Calculated properties

At the DFT-r2SCAN level, TmCuSb2 (No. 129) shows a ΔH_f of -0.6 eV/atom.

At the r2SCAN+U level, FrMnF3 (R-3m) shows a ΔH_f of -3.0 eV/atom.

According to DFT-r2SCAN, La2Pd5Si3 (No. 36) has a ΔH_f of -0.8 eV/atom.

According to DFT-r2SCAN, VCoGa5 (No. 123) has a ΔH_f of -0.2 eV/atom.

At the DFT-r2SCAN level, AgTeF6 (No. 163) shows a ΔH_f of -1.9 eV/atom.

According to r2SCAN+U+rVV10, Fe2RuI8 (No. 12) has a ΔH_f of -0.2 eV/atom.

At the DFT-r2SCAN level, Ba2La2Si4O13 (No. 2) shows a ΔH_f of -3.4 eV/atom.

According to DFT-r2SCAN, ordered RhIn0.2Ga0.8 (No. 123) has a ΔH_f of -0.7 eV/atom.